Simulation summary

DFT (r2SCAN) run on Ba₃CoFeO₇ [I4mm] (remark: the magnetic order is undecided) finished: largest atomic magnetic moment = 3.35 μ_B, magnetization = 0.49 T, abs((N_↑ − N_↓)/(N_↑ + N_↓)) at EF = 83 %, lowest energy among non-FM spin configurations, referenced to FM = 0.0 meV per magnetic atom
DFT (r2SCAN) run on TiNbCo2 [Fm-3m] finished: heat of formation = -0.25 eV atom⁻¹
hybrid DFT (HSE06) run on Cs₃Sb₃O₈ [P-3m1] finished: computed minimum direct energy gap = 2.94 eV
hybrid DFT (HSE06) run on AgTe2I [P21/c] finished: computed electronic band gap = 1.70 eV